Within PET-OMat-S (machine-learned potential), tetragonal Mn3FeAl4 (#123) (remark: doubtful: it relaxed to a cell whose proportions differ from the given one's by over 8%) is found to have a formation energy of -0.30 eV/atom.
Within DFT-HSE06, orthorhombic Nb2WTiO8 (#65) is found to have a formation energy of -2.52 eV/atom.